DFT results

4H-carborundum (P6₃mc), Mg_Si-P_Si, kk configuration on the Si sublattice in 4H, 0 charge state, total spin 1/2, near-C1 symmetry by PBEsol on HSE06 geometries -> total spin population on the C atoms 0.88 electrons, total spin population on the Mg atoms 0.04 electrons, total spin population on the P atoms 0.00 electrons, total spin population on the Si atoms 0.07 electrons